Calculated properties

Task: estimate the PBE0@PBE result for a (111) slab of fluorite CdF₂ (9.5-Å-thick slab).
Answer: ionization potential 10.39 eV
In experiments on CdF2 (Fm-3m), the ionisation energy is 11.7 eV (photoemission threshold, UPS).

Task: estimate the HSE06@PBE result for ordered BaZr₀.₅Hf₀.₅O₃ [P4/mmm].
Answer: theoretical widest gap in the density of states around E_F 5.172 eV and theoretical E_gap (HOMO-LUMO) 5.172 eV

Task: estimate the DFT (LDA) result for the titanium niobium indium carbide TiNbInC [P-6m2].
Answer: density of states within about 0.4 eV of the Fermi energy 0.377 states/eV per atom

Q: What does rev-vdW-DF2 give for a (11-20) slab of sodium tantalum oxide NaTaO₃ [R3c] (5.5-Å-thick slab) (remark: doubtful: it includes the strain energy of another functional's geometry)?
A: The surface energy γ is 1.12 J/m².

Task: estimate the DFT-PBE result for ordered Sn₀.₅Ge₀.₂₅Si₀.₂₅ [R3m] (remark: doubtful: it includes the strain energy of another functional's geometry).
Answer: ΔH_f 0.11 eV/atom

Task: estimate the DFT-PBEsol result for a neutral S vacancy (next to 3 Cd and 1 Zn) in CdHgZn2S4 [Cm] (under +1% of biaxial strain in the (10-10) plane, 32-atom cell, from the pure elements).
Answer: defect formation enthalpy ΔH_f 2.52 eV

Task: estimate the DFT (LDA) result for a neutral H interstitial in TaGe2 [P3212] (27-atom cell, Ge-rich) (remark: doubtful: it includes the strain energy of another functional's geometry).
Answer: defect formation enthalpy ΔH_f 0.57 eV

Q: What does DFT-PBE give for a (11-20) slab of SrLa intermetallic [P-6m2] (9.6-Å-thick slab) (remark: doubtful: it includes the strain energy of another functional's geometry)?
A: The surface energy γ is 0.53 J/m².

Q: What does SCAN give for a (110) slab of chalcopyrite AgGaSe₂ [I-42d] (8.4-Å-thick slab) (remark: doubtful: it includes the strain energy of another functional's geometry)?
A: The surface energy γ is 0.34 J/m².

Q: What does DFT (LDA) give for the (11-20) surface of YScAlN3 [P3m1] (6.3 Å film)?
A: The surface energy γ is 2.23 J/m².

Task: estimate the DFT-r2SCAN result for the (11-20) surface of Zn2SSe [R3m] (7.9 Å film).
Answer: CBM depth below vacuum 3.60 eV

Q: What does HSE06@PBE give for the (100) surface of HfZrO4 [Pmmn] (8.9 Å film)?
A: The CBM depth below vacuum is 1.39 eV.

Task: estimate the DFT-PBE result for the (10-11) surface of SiSn [R-3m] (3.6 Å film, hydrogen-capped).
Answer: CBM depth below vacuum 3.51 eV

Task: estimate the PET-OMat-S (machine-learned potential) result for the lithium silver bromide LiAg₂Br₃ [Cmmm].
Answer: volume per atom 24.1 A^3/atom

Q: What does SevenNet-0 (machine-learned potential) give for ordered Sr₀.₅Ca₁.₅Pd₂In [P1]?
A: The incompressibility is 54 GPa.

Task: estimate the DFT-r2SCAN result for Mo substituting for V in rock-salt VC [Fm-3m] (1 in 16).
Answer: unit-cell edge length a 4.164 Å, average distance from the impurity site to the 6 nearest atoms 2.122 Å and relative change in volume per atom 1.152 %